Computed values

Co₄Nb₅PtRu₂ (space group Imm2) by SevenNet-0 (machine-learned potential) -> highest phonon frequency at q = 0 for the cell used in the calculation 191.3 cm^-1
Ag₃AsO₃ (space group R3c) by WC -> average volume per atom 13.9 Å^3/atom
GeNiV (0 1 0) (space group P2₁/m), 12.1 Å slab by PBEsol -> average DOS within approximately ±0.2 eV of the Fermi level 0.777 states/eV per atom
Cd₂OSe (1 1 0) (space group I4̄2d), 7.9 Å slab by HSE06 -> calculated E_g (direct) 1.713 eV
CrN₂W (112̄0) (space group R3m), 4.3 Å slab by r2SCAN (remark: not the ground state) -> surface energy σ 2.42 J m⁻²
tetragonal BaO₂ (1 0 0) (space group I4/mmm), 15.1 Å slab by HSE06 -> calculated E_g (direct) 3.248 eV
S₈Ta₂VW (space group Pmm2), neutral F interstitial (Fᵢ), 24-atom host supercell by PBEsol+DMFT -> maximum dynamically screened moment of a d shell in the paramagnetic state 1.334 μ_B, instantaneous d-shell moment (maximum over sites) 2.087 μ_B
Mn2AgAuCu2Al2 (space group P-4m2) by SOGGA -> maximum spin magnetic moment on a single atom 3.536 μ_B, E_MAE (easy axis > 0) 0.007 meV/atom, magnetocrystalline anisotropy energy density (positive for an easy axis) 0.084 MJ/m³, orbital magnetic moment of the most magnetic element 0.003 μ_B
AlIn₂Sr₂ (space group C2/m), neutral H interstitial (Hᵢ), 30-atom supercell, elemental reference states by r2SCAN -> defect formation enthalpy ΔH_f -0.24 eV
HfN₆Ta₅ (space group P3̄m1) by TM -> average DOS within approximately ±0.4 eV of the Fermi level 0.304 states/eV per atom
Fe₃N₂ (0 0 1) (space group Pnma), 22.0 Å slab by r2SCAN -> mean nearest-neighbour distance 2.001 angstrom, distance between the top and bottom atomic planes of the slab 21.02 angstrom, shortest nearest-neighbor distance 1.864 angstrom
Ga2B4AsSb5 (space group Pmm2) by PBEsol -> average volume per atom 20.2 Å^3/atom
AlAs₄Ga₂In (space group C2) by HSE06 -> m_h* (harmonic average over directions) 0.163 mₑ, ΔH_mix relative to In₃AlAs₄ (I4̄2m) and Ga₃AlAs₄ (I4̄2m) 7.479 meV/atom
As₃GaIn₃P (space group P3m1) by HISS -> calculated E_g (direct) 0.831 eV
GdSeO3Cl (space group Pnma), N substituting for O (2-fold site), 1 in 12 by SevenNet-0 (machine-learned potential) -> substitution energy 4.37 eV
corundum-type In₂O₃ (112̄0) (space group R3̄c), 8.3 Å slab by r2SCAN -> ionisation energy 6.82 eV; vs measured: In2O3 (Ia-3): ionisation energy 8.15 eV
Au₃Sc₄Sn (101̄0) (space group R3̄m), 6.9 Å slab by MS1 (remark: doubtful: it includes the strain energy of another functional's geometry) -> surface energy σ 1.28 J m⁻²
Al₅CoTi (space group P4/mmm) by HSE06 -> average DOS within approximately ±0.4 eV of the Fermi level 0.283 states/eV per atom
Ba₂SiSnZn₂ (112̄0) (space group P6̄m2), 4.5 Å slab by r2SCAN -> calculated energy gap 0.58 eV
AlAs₃Ga₃N (space group Pmm2), neutral As vacancy defect (v_As) (site 2 of 3), 32-atom supercell, elemental reference states by r2SCAN -> defect formation enthalpy ΔH_f 2.68 eV
Br₂Sn (space group Pnma), neutral Br vacancy defect (v_Br) (2-fold site), Sn-rich case, periodic cell with 24 atoms by rev-vdW-DF2 -> defect formation enthalpy ΔH_f 1.38 eV
K₂O₅Ti₂ (0 1 0) (space group C2/m), 5.7 Å slab by SevenNet-0+D3(BJ) (machine-learned potential) -> surface energy σ 0.78 J m⁻²
W3P (space group C2) by LDA -> average DOS within approximately ±0.4 eV of the Fermi level 0.603 states/eV per atom
Ge₂Rh₃ (space group P3̄m1), Al on the Ge site (Al_Ge), 1 out of 12 by HISS (remark: doubtful) -> average DOS within approximately ±0.4 eV of the Fermi level 0.239 states/eV per atom
BaGe₂Ru₂ (1 0 0) (space group Fddd), 7.9 Å slab by r2SCAN -> average DOS within approximately ±0.2 eV of the Fermi level 0.651 states/eV per atom
Zr5ScSn2 (space group I4/mmm) by PET-MAD-S 1.6 (machine-learned potential) -> Hill-averaged shear modulus G_H 38.34 GPa, polycrystalline Young's modulus (Hill) 100.1 GPa, highest phonon frequency at q = 0 for the cell used in the calculation 225.6 cm^-1, ΔH_mix relative to Sc₃Sn (Pm3̄m) and Zr₃Sn (Pm3̄m) 8.919 meV/atom, ν_VRH 0.306, polycrystalline longitudinal elastic wave velocity v_l 4.444 km/s
Se₆TeZn₇ (space group Imm2), neutral Se vacancy defect (v_Se) (site 2 of 3), 28-atom host supercell by HISS+SOC -> calculated widest band gap in the vicinity of the Fermi level 1.918 eV, calculated gap between the highest occupied and lowest unoccupied levels 1.918 eV
Ir₄PSb₃ScTa₂Y (space group Pm) by r2SCAN -> formation energy -0.86 eV per atom
Al₃NiPt₂ (space group P4̄m2), Zn on the Pt site (Zn_Pt), 1 out of 8 by r2SCAN+rVV10 (remark: doubtful: it includes the strain energy of another functional's geometry) -> substitution energy 2.27 eV
AlAsCaO (112̄0) (space group P6₃mc), 3.9 Å slab by LDA -> calculated energy gap 2.26 eV
FLaSe (112̄0) (space group P6₃/mmc), 8.4 Å slab by PET-OMAD-S (machine-learned potential) -> surface energy σ 0.35 J m⁻²
CoGeTi (101̄0) (space group P6₃mc), 6.9 Å slab by HSE06 -> calculated energy gap 0.00 eV